Computed values

(Mg, Sb) co-doped anatase TiO2 (2 Mg_Ti + 4 Sb_Ti in 12 f.u.), lowest in energy of the arrangements tried, cell shape and volume relaxed / PBEsol (remark: the same calculation in r2SCAN+rVV10 missed its lab check; these methods wrongly put other TiO2 phases below rutile) / ΔE_tot w.r.t. the rutile-type phase: 65.6 meV per formula unit
amorphous In-Ga-Zn oxide (In:Ga:Zn = 3:2:1), O atom (neighbours Ga at 1.82 Å (which has 4 O), In at 2.08 Å (6 O), In at 2.14 Å (6 O)), defect-free, quenched sample 1, 1 eV broadening, energy scale calibrated to ZnO's measured peak / r2SCAN with a full core hole (remark: not checked against measurements; a learned potential made the glass) / O K-edge absorption cross section at the 1st of 4 peaks: 0.89 Mb / X-ray absorption cross-section σ at the 2nd of 4 O K-edge peaks: 0.75 Mb / maximum cross-section of the 3rd of 4 peaks in the O K-edge absorption spectrum: 0.79 Mb / O K-edge absorption cross section at the 4th of 4 peaks: 0.34 Mb
substitutional F on the O site in amorphous Ga-Zn-O (Ga:Zn = 2:1), E_F = E_C, with ½F2 and ½O2 as reference states / r²SCAN (remark: a learned potential made the glass; not checked against measurements) / standard deviation of the formation energy over sites, charge state +1: 0.42 eV / standard deviation of the formation energy over sites, charge state -1: 0.48 eV
Rh cluster with 2 atoms on Al(111), most stable structure found, including reactions with the surface / PBEsol (remark: the same calculation in r2SCAN+rVV10 missed its lab check; it reacts with the surface, and a lower structure may well be missing) / E_b/n relative to isolated adatoms (positive = attractive): 0.18 eV
bare AlN(10-10), N atom (in H7NSi3; bonded to 3 Si) of reacted trisilylamine (split into H7NSi3 (on N) and 2 × H (on Al)), coverage 1.08 per nm² / r2SCAN+rVV10 (remark: other products may be lower) / minimum bond distance r_min(N–Si): 1.72 Å / longest N–Si bond length: 1.76 Å / vertical position with respect to the top non-H surface atom prior to adsorption: 2.5 Å
β-Si3N4(0001) with 6.0 NH2 and 6.0 NH per nm², etch step (*N)Si(OH)3 + H2O(g) → *NH + Si(OH)4(g) (H2O breaking the last Si-N back bond, with a neighbouring group of the surface as the proton's relay; once the site has reacted with 2 H2O), 1.50 nm² cell / r2SCAN+rVV10 / shorter of the two new N-H bond lengths in the product: 1.01 Å / length of the new N-H bond in the product, longer of two: 1.01 Å
α-cristobalite SiO2(101) surface with 4.9 single silanol groups per nm², Si atom (in C3H9O4Si; bonded to 2 O and C, and to O of the surface) of the adsorbed product of the step O-SiMe2(OMe)* + O3 → O-SiMe(OMe)(OOOMe)* (earlier: SiMe2(OMe)2 binds at O-H and loses OMe as MeOH), adsorption density 0.61 nm⁻² / PBEsol ΔSCF on r2SCAN+rVV10 geometries (remark: its lab check passed, but had no case like this; the product may have lower forms) / Si 2p3/2 binding energy (referenced to the vacuum level of the adsorbate-free surface, calibrated to one measured line): 107.96 eV / silicon 2p3/2 core-electron binding energy shift (ΔCEBE) from the same level in the substrate: -0.44 eV
conversion of surface-bound N2H4 to surface-bound NH2NH and one H adatom on Ir(211) with acac preadsorbed at an areal density of 1.6 nm⁻², 1.82 nm² cell, acac: acetylacetonate / optB88-vdW//rev-vdW-DF2 (remark: not checked against measurements; the layer rearranges into a higher form than its reference, and a lower one may exist; the layer has a lower arrangement that the search missed; the search may have missed a lower arrangement of the layer) / reaction energy at infinite separation of the adsorbed species: -0.27 eV